Calculated properties

monoclinic As₂O₂S (No. 5) | rev-vdW-DF2 | mean distance from S to its 2 nearest neighbours: 2.301 Å
hexagonal B₃Ru₂ (No. 194), palladium dopant on a ruthenium site, 1 out of 16 | r2SCAN+SOC (remark: doubtful: it includes the strain energy of another functional's geometry) | substitution energy: 2.10 eV
Ca2Pt2GaSn3 (Cm) | DFT (PBEsol) | lowest optical phonon at the zone centre (negative if imaginary): 58.14 cm⁻¹
SrAu2Ge2 (P4/nmm), (110) surface, 6.7 Å film | DFT (r2SCAN) | surface energy: 0.85 J/m2
triclinic MnO₅SiZn (No. 2), rhenium dopant on a manganese site (site 1 of 2), 1 out of 4 | r2SCAN+rVV10 (remark: not the ground state; doubtful: it includes the strain energy of another functional's geometry) | substitution energy: 1.44 eV
tetragonal AlCo₈ (No. 139), (001) surface plane, 5.2-Å-thick slab | hybrid DFT (HSE06) (remark: doubtful: the cells may be in different spin or electronic states, so their differences needn't come from the stated change) | work function: 4.25 eV
hexagonal Pd₅Pt (No. 187), (11-20) surface plane, 6.8-Å-thick slab | r2SCAN+SOC | work function: 4.78 eV
tetragonal AlMoRu₂ (No. 123), (110) surface plane, 4.2-Å-thick slab | DFT (r2SCAN) | work function: 4.80 eV
orthorhombic HfRuSi (No. 62) | DFT (r2SCAN) | lattice constant a: 6.406 Å | lattice constant b: 4.060 Å | lattice constant c: 7.267 Å | density: 10.81 g/cm³ | mean distance to the nearest neighbour: 2.551 Å | shortest distance between two atoms: 2.424 Å
monoclinic Al₂Ga₅N₅P₂ (No. 8) | vdW-DF | calculated band gap: 0.28 eV
orthorhombic Co₂PuSi₂ (No. 69), neutral silicon vacancy, 30-atom simulation cell, with respect to the elemental phases | DFT (PBEsol) | formation energy: 3.78 eV
TaNbW14 (Cmmm), neutral Ta-on-W antisite (site 4 of 6), 32-atom cell, from the pure elements | DFT (PBEsol) | formation energy: -0.36 eV